When the recoil ejection of Br from the surface of H/Si(100)-(2×1) (1 H per dimer atom, then H → Br at 3.4 nm⁻²) (PKA: outermost Br with 1 Br–Si bond to the surface, direction: outward normal, cell: 1.18 nm², temperature: 0 K) is calculated with HSE06 on r²SCAN geometries (remark: the same calculation in r2SCAN missed its lab check on differences between elements' cohesive energies), the frozen-atom removal energy (to take neutral Br far away with every atom frozen) is 3.60 eV.